Calculated properties

When Ga2 Ge3 La3 (I4cm, #108) is calculated with r2SCAN, the maximum ρλ over the transport axes is 42.0 ×10⁻¹⁶ Ω m².

We ran r2SCAN on Ca3 O6 U1 (R-3, #148) and found that its elastic constant C15 is 7.9 GPa.